Simulation summary

C1 Rh3 Sc1 (Pm-3m) | HSE06 hybrid DFT (remark: doubtful: it includes the strain energy of another functional's geometry) | energy of formation -0.73 eV/atom
TaHfW3 (I4mm) | HSE06 hybrid DFT (remark: doubtful: it includes the strain energy of another functional's geometry) | energy of formation 0.05 eV/atom
Nb1 Pt2 (I4/mmm) | r2SCAN meta-GGA | energy of formation -0.75 eV/atom
B2 Ba1 Cd1 O6 Sr1 (Cm) | r2SCAN meta-GGA | energy of formation -2.70 eV/atom
Mg1 Si2 Sr1 Zn1 (I-4m2) | HSE06 hybrid DFT | energy of formation -0.33 eV/atom
Ga2 O7 Si2 (C2/m) | DFT (PBEsol) | energy of formation -2.41 eV/atom
Hf2 O8 Ti1 Zr1 (C222) | r2SCAN meta-GGA | energy of formation -3.62 eV/atom
Cs3Cl2I (P-3m1) | rSCAN (remark: doubtful: it includes the strain energy of another functional's geometry) | energy of formation -2.08 eV/atom
Ga3 In1 P2 Sb2 (P-4m2) | PET-MAD-S 1.6 (machine-learned potential) | energy of formation -0.29 eV/atom
Nb1 Ni1 Ti1 (Ima2) | r2SCAN meta-GGA | energy of formation -0.24 eV/atom
LaZnN (P42/mmc) | r2SCAN meta-GGA | energy of formation -0.64 eV/atom
Al1 Ir1 Mg1 Ru1 (F-43m) | TM | energy of formation -0.41 eV/atom
VCrNi8 (P4/m) | DFT-LDA | energy of formation -0.12 eV/atom
Au5 Cu2 Hg1 (I4/mmm) | MACE-MPA-0 (machine-learned potential) | energy of formation 0.03 eV/atom
ordered PtIn0.2Al0.8 (P4/mmm) | HSE06 hybrid DFT | energy of formation -1.02 eV/atom
ScInGa2N4 (Cm) | r2SCAN meta-GGA | energy of formation -0.55 eV/atom